Q: What does r2SCAN give for InAs (F-43m) with Mg replacing 3.7% of the In atoms (6.6×10²⁰ cm⁻³) (neutral dopants in a periodic supercell, lattice constants fixed at the undoped r2SCAN+rVV10 values, without SOC) (remark: not checked against measurements)?
A: The calculated host Eg without dopants is 0.128 eV.

Q: What does HSE06 on r²SCAN geometries give for 4H-SiC (P63mc) with Ge on 6.25% of the Si sites (3.0×10²¹ cm⁻³) (periodic array of neutral dopants, site beside 4 C (hexagonal), at the undoped r2SCAN lattice, site symmetry 3m, no spin-orbit coupling) (remark: not checked against measurements)?
A: The calculated host Eg without dopants is 3.137 eV.

Task: estimate the r2SCAN result for GaN (space group P63mc) doped with 2.7×10²¹ cm⁻³ Te (6.25% of the N sublattice) (periodically repeated neutral dopants, lattice constants fixed at the undoped r2SCAN values, no SOC) (remark: not checked against measurements).
Answer: calculated host Eg without dopants 2.327 eV

Task: estimate the HSE06 on r²SCAN geometries result for β-Ga2O3 (C2/m) with Al on 8.33% of the Ga sites (3.2×10²¹ cm⁻³) (periodic array of neutral dopants, site beside 6 O, at the undoped r2SCAN lattice, site symmetry m, no spin-orbit coupling) (remark: not checked against measurements).
Answer: calculated host Eg without dopants 4.151 eV

Q: What does HSE06 on r²SCAN geometries give for 1.0×10²¹ cm⁻³ Bi-doped SiC (polytype 4H, P63mc, Si-site dopant fraction 2.08%) (dopants: neutral and periodic, site: quasi-cubic, neighbors: 4 C, lattice: undoped r2SCAN, site symmetry: 3m, SOC: off) (remark: not checked against measurements)?
A: The calculated host Eg without dopants is 3.136 eV.

Q: What does LAK on r²SCAN geometries give for Fd-3m Si_(1−x)N_x with x = 0.781% (3.9×10²⁰ substitutional N atoms per cm³) (neutral dopant in a 3m configuration, repeated periodically, cell clamped at the dopant-free r2SCAN lattice, SO coupling ignored) (remark: not checked against measurements)?
A: The calculated host Eg without dopants is 1.136 eV.

Q: What does r2SCAN give for 4H-SiC (P63mc) with P on 6.25% of the Si sites (3.0×10²¹ cm⁻³) (periodic array of neutral dopants, site beside 4 C (quasi-cubic), at the undoped r2SCAN lattice, site symmetry 3m, no spin-orbit coupling) (remark: not checked against measurements)?
A: The calculated host Eg without dopants is 2.605 eV.

Q: What does HSE06 on r²SCAN geometries give for InGaZnO4:W (R3m, 25% substitution on the In site, [W] = 3.1×10²¹ cm⁻³) (Ga and Zn ordered into separate layers, periodic impurities in the neutral charge state, lattice vectors from r2SCAN before doping, SOC off) (remark: not checked against measurements)?
A: The calculated host Eg without dopants is 2.996 eV.

Task: estimate the TASK on r²SCAN geometries result for InAs (space group F-43m) doped with Si to 1.1×10²¹ cm⁻³ (6.25% substitution of In) (neutral dopants in a periodic supercell, lattice constants fixed at the undoped r2SCAN+rVV10 values, without SOC) (remark: not checked against measurements).
Answer: calculated host Eg without dopants 0.654 eV

Q: What does LAK on r²SCAN geometries give for Si3Ge (P-4m2) doped with boron to 7.5×10²⁰ cm⁻³ (6.25% of the germanium sites) (ordered alloy, periodic dopants in charge state q = 0, undoped lattice parameters from r2SCAN, w/o SOC) (remark: not checked against measurements)?
A: The calculated host Eg without dopants is 0.929 eV.

Q: What does HSE06 on r²SCAN geometries give for 4H-SiC (P63mc) with Sb on 2.08% of the C sites (1.0×10²¹ cm⁻³) (periodic array of neutral dopants, site beside 4 Si (hexagonal), at the undoped r2SCAN lattice, site symmetry 3m, no spin-orbit coupling) (remark: not checked against measurements)?
A: The calculated host Eg without dopants is 3.136 eV.

Q: What does r2SCAN give for Ti-doped β-Ga2O3 (C2/m, 2.5% of Ga sites substituted, 9.5×10²⁰ cm⁻³) (ordered array of neutral impurities, 6 nearest-neighbor O, pure host's r2SCAN lattice, spin-orbit coupling neglected) (remark: not checked against measurements)?
A: The calculated host Eg without dopants is 2.964 eV.